Calculated properties

We ran HSE06 on orthorhombic CuMoPtTi (Pmmm) and found that its calculated Eg is 0.00 eV.

When cubic CrMnNb2 (Fm-3m) is calculated with LDA, the N(E) within ~0.2 eV of EF is 0.797 states/eV per atom and the average electron speed at the Fermi level is 4.029 10⁵ m/s.

We ran r2SCAN on ZrPtSi2 (R-3m) and found that its N(E) within ~0.2 eV of EF is 0.183 states/eV per atom, its average electron speed at the Fermi level is 5.777 10⁵ m/s, its intraband plasma frequency ωp (isotropic average) is 3.606 eV, its ωp (basal plane) is 3.418 eV, its intraband plasma frequency ωp (E ∥ c) is 3.956 eV and its ρ0λ averaged over transport directions is 26.63 10⁻¹⁶ Ω m².

We ran r²SCAN+D3(BJ) on orthorhombic HRbS (Cmcm) (at 3 GPa, starting from the Cmcm structure) and found that its calculated Eg is 3.63 eV.

We ran SG4 on tetragonal Ca5S4Se (I4/mmm) and found that its volume is 23.0 Å³ per atom.

We ran HSE06 on tetragonal Fe7Ga (I4/mmm) ((110)-plane biaxial strain: +1.5%) and found that its volume is 12.6 Å³ per atom.

When tetragonal H2HfTe (I4mm) is calculated with r2SCAN, the directional harmonic mean hole mass ⟨1/mh*⟩⁻¹ is 0.495 m_e.

When cubic AuPdSnZr (F-43m) (lattice parameters set to ZrPdCuSn values) is calculated with AM05, the calculated Eg is 0.00 eV.